DFT results

DFT (r2SCAN) predicts that an In atom (with a share of the trapped electrons; neighbours O at 2.10, 2.11, 2.23 and 2.25 Å; nearest metal In at 2.88 Å; 2.35 Å from the defect) at an O vacancy holding one H (charge -1; as H on metal; the missing O was bonded to 3 In; nearest metals In at 1.9 Å, In at 2.2 Å, In at 2.4 Å, In at 2.5 Å and Ga at 3.6 Å) in amorphous 5:1:6 indium-gallium-zinc oxide (remark: a learned potential made the glass; it may ionize in a larger cell; metals trap two of the electrons, and in HSE06 such forms are almost never as stable as charge +1; includes a lasting rearrangement of the glass) has an excess s-electron population in the atomic sphere over that of the same atom in the absence of the defect of 0.07.